{"formula": "Ge_Ga at the 180° (21-30) domain wall in wurtzite GaN", "case": "IDB* with kinks 2.5 u.c. apart, migration step = shift of the existing kinks, q = +1, A_wall = 87 Å² per defect", "xc": "PBEsol on r2SCAN+rVV10 geometries", "remark": "not checked against measurements; uncorrected for its images' field, which can attract the wall", "barrier to the wall stepping through the defect in the more favourable direction [eV]": 1.242, "harder-direction activation barrier for a domain-wall step across the defect [eV]": 1.243, "largest overall uphill energy for the domain wall to get past the defect, easier of the two directions [eV]": 1.243, "overall energy barrier for the domain wall to pass the defect, harder direction [eV]": 1.302}
{"formula": "surface reaction CHCHCCHCHCHCCO_ads → CHCHCCHCHCHC_ads + CO_ads over Rh(100)", "xc": "harmonic transition-state theory on r2SCAN+rVV10//rev-vdW-DF2", "remark": "the same calculation in rev-vdW-DF2 missed its lab check on barriers", "log10 k_f(200 °C) in s⁻¹": 7.1, "log10 k_f(300 °C) in s⁻¹": 8.2, "log10 k_f(400 °C) in s⁻¹": 9.0, "log10(k_rev/s⁻¹) at 300 °C, per site at unit coverages": 0.4}
{"formula": "a-Ga-Zn-O (cation ratio Ga:Zn = 1:2)", "case": "H on metal at an O vacancy holding two H (charge +2)", "xc": "HSE06 on r2SCAN geometries", "remark": "such values missed their lab check, which had only other elements; a learned potential made the glass; some sites include a lasting rearrangement of the glass", "arithmetic mean of the ²H C_Q magnitudes at 7 sites [MHz]": 0.060, "min. absolute ²H QCC (C_Q, 7 sites) [MHz]": 0.032, "unsigned quadrupolar coupling C_Q of the ²H nucleus, greatest value among 7 sites [MHz]": 0.083, "²H NQCC (C_Q) magnitude scatter (1σ, N = 7 sites) [MHz]": 0.017}
{"formula": "(0001)-oriented wurtzite-type AlN between Ru(0001) electrodes at zero bias", "case": "8 cation planes thick, hcp Ru strained to fit the film, abrupt single-domain model, with 1/3 N removed for each outermost cation at its top interface", "xc": "PBEsol on r2SCAN+rVV10 geometries", "remark": "not checked against measurements; a band edge may be pinned at the Fermi level", "difference in electron barrier height averaged over both contacts (upward minus downward polarisation) [eV]": -1.00}